First-principles data

optB88-vdW//rev-vdW-DF2 gives the decomposition of adsorbed MoO((CH₃)₃CN) to adsorbed Mo((CH₃)₃CN) and adsorbed O on Mo(321) (remark: the same calculation in rev-vdW-DF2 missed its lab check) an activation barrier from the adsorbed reactant of 0.87 eV.

RPBE//rev-vdW-DF2 gives the reaction NH3* → NH2* + H* on Rh(111) precovered with 1.9 acac per nm² (1.57 nm² cell, acac: acetylacetonate) an activation barrier from the adsorbed reactant of 1.57 eV and a reverse activation barrier from the separately adsorbed products of 1.17 eV.

RPBE//rev-vdW-DF2 gives the H-elimination step cyclo[CH₂CH₂CHCHCH₂CHCHCH]* → cyclo[CH₂CHCHCH₂CHCHCHCH]* + H* on an Cu(111) slab an activation barrier from the adsorbed reactant of 1.40 eV.

r2SCAN+rVV10//rev-vdW-DF2 predicts that the reaction cyclo[CH2CH2CHCHCH]* → CpH* + H* on Si-terminated tetragonal MoSi2(112) (remark: the same calculation in rev-vdW-DF2 missed its lab check; the surface itself rearranges) has an activation barrier from the adsorbed reactant of 1.04 eV.

optB88-vdW//rev-vdW-DF2 gives the reaction Ni(acac)* → Ni* + acac* on Ni(111) (acac: acetylacetonate) (remark: the same calculation in rev-vdW-DF2 missed its lab check) an activation barrier from the adsorbed reactant of 0.82 eV.

rev-vdW-DF2 gives the reaction Ir(EtCp)(cod)* → Ir(cyclo[CCH2CH2CHCHCH2CH2CH])(EtCp)* + H* on Ir(111) precovered with 7.4 O per nm² (1.61 nm² cell, cod: 1,5-cyclooctadiene) (remark: this method missed its lab check on clean surfaces' barriers; includes a transfer of charge that depends on the cell, and is probably overstated) an activation barrier from the adsorbed reactant of 1.13 eV.

rev-vdW-DF2 predicts that CCCC* → 2 C2* on Ru(101̄5) (remark: this method missed its lab check) has an activation barrier from the adsorbed reactant of 0.53 eV.

RPBE//rev-vdW-DF2 predicts that the reaction Ti(N(CH3)2)2(CH3)Cl* → Ti(N(CH3)2)2Cl* + CH3* on Al-terminated γ-TiAl(110) has an activation barrier from the adsorbed reactant of 0.43 eV.